First-principles data

- FeNi4 (Cmmm), transition: Curie: r2SCAN linear response, Monte Carlo T_C (linear response) 1481 K; vs experiment: FeNi4 (cubic, Fm-3m): Curie temperature = 815 K